PBEsol predicts that Fe4Ge4Hf2Nb in Immm, orthorhombic has a density of 10.17 g cm⁻³, a mean nearest-neighbour (NN) spacing of 2.451 Å, a cell length a of 3.834 Å, a b-axis length of 6.475 Å, a c of 12.68 Å and an average Nb-site bond length (6 nearest neighbors) of 2.702 Å.